When F at the Σ13 (431)[-111] symmetric tilt grain boundary in fcc Cu (substituting on the most compressed Cu site, one solute atom per 0.98 nm²) is calculated with DFT-r2SCAN (remark: this method missed its lab check), the impurity segregation energy with respect to the substitutional position in bulk Cu (negative = attractive) is -0.22 eV.